According to DFT-r2SCAN, Au₃RhZr₂ [#99] has a 11 component of the elastic stiffness tensor in Voigt notation of 185 GPa, a 12 component of the elastic stiffness tensor in Voigt notation of 180 GPa, a 13 component of the elastic stiffness tensor in Voigt notation of 125 GPa, a 33 component of the elastic stiffness tensor in Voigt notation of 295 GPa, a 44 component of the elastic stiffness tensor in Voigt notation of 59.6 GPa and a 66 component of the elastic stiffness tensor in Voigt notation of 106 GPa.